Crystal; Symmetry; Method; Net magnetic moment [μB/atom]
nickel(II) bis(hydrogencyanamide); Pnnm; r²SCAN+rVV10; 0.22